Simulation summary

- transition state of C penetration into the ferromagnetic Co(0001) surface, 2.1 C/nm², most stable subsurface site at depth ≤ 2.15 Å ↔ most stable site at depth 2.15–4.3 Å: rev-vdW-DF2 height of C relative to the top atomic plane of the clean surface -1.79 Å, shortest C–Co distance 1.72 Å, net Bader charge of C -0.64 e, change in the slab's magnetic moment -3.1 Bohr magnetons
- Mo2C [Pbcn], Sb on C's site, rich limits set by the pure elements or spontaneous vacancies, ignoring other compounds: RPBE on r²SCAN geometries (remark: not checked against measurements) dissolution energy of Sb from bulk Sb (Mo-rich) 6.59 eV, dissolution energy of Sb from bulk Sb (C-rich) 7.14 eV
- ordered Hf₀.₅Zr₀.₅O₂ [No. 7], C_O-Sc_Hf associate, polar orthorhombic phase, Hf and Zr in alternate (001) planes, charge +2, spin 1/2, on the O site with 1 Hf and 2 Zr at a mean 2.11 Å, about C1 symmetry, nucleus: Hf with 7 O at 2.02 to 2.30 Å and 1 C at 2.66 Å, 2.66 Å from the atom with the most spin: HSE (remark: the isotropic part lacks core polarization) isotropic component of the ¹⁷⁷Hf hyperfine tensor 7.21 MHz, ¹⁷⁷Hf anisotropic hyperfine parameter b (A∥ = a + 2b) 0.38 MHz
- near-interfacial O vacancy in the am-Al₂O₃/SnO(001) heterostructure, 0.8 Å inside amorphous Al₂O₃ from interface 2, site coordinated by 2 Al, Fermi level at the valence band maximum of SnO, relative to O₂ molecules: HSE06+D3(BJ) (remark: one site in one model; includes a wider rearrangement of the stack; not converged with the cell's size; a lower structure may be missing; not checked against measurements) formation energy (q = +2) 5.91 eV
- hydroxylated α-Al₂O₃(0001) with 15.3 bridging OH per nm², reaction O-H* + Ti(OEt)4 → O-Ti(OEt)3* + EtOH (first ligand exchange), A_cell = 1.37 nm²: r²SCAN+rVV10 vibrational zero-point contribution to the energy barrier from the adsorbed state -0.13 eV, ZPE(TS) − ZPE(separated reactants) -0.13 eV, zero-point energy correction to the adsorption energy before reaction 0.00 eV, reaction zero-point energy change ΔZPE (infinitely separated reactants to infinitely separated products) -0.01 eV
- α-cristobalite SiO2(101) with 4.9 single silanols per nm², band of the bend of OH bonded to Si (mixed with the Si-O stretch of OH bonded to Si; motion of the slab's own bonds; the 3rd highest in wavenumber of 3 such; one mode per cell) at the reacting site after the step O-H* + Mo(NtBu)2(NMe2)2 → O-Mo(NtBu)2(NMe2)* + HNMe2, 1.6 nm² cell: rev-vdW-DF2 (remark: such values missed their lab check in r2SCAN+rVV10; the product may have lower forms) harmonic vibrational wavenumber ν̃ 865 1/cm
- Ti₃SiC₂ [No. 194], vacancy-mediated migration of cadmium, substitutional on the Si site, paired with V_Si: optB86b-vdW on r²SCAN geometries (remark: the same calculation in r2SCAN missed its lab check; diffusion in real samples may be far faster) equilibrium-vacancy diffusion activation energy with μ_Si set to bulk Si 3.10 eV
- Mo₃Si [No. 223], vacancy-mediated migration of potassium, Mo-site species + V_Mo pair, chemical-potential range cut off by elemental precipitation or spontaneous vacancies, stability against other compounds not imposed: RPBE on r²SCAN geometries (remark: the same calculation in r2SCAN missed its lab check; diffusion in real samples may be far faster) activation energy for diffusion including vacancy formation in the molybdenum-rich limit 3.78 eV, activation energy for diffusion including vacancy formation in the silicon-rich limit 3.37 eV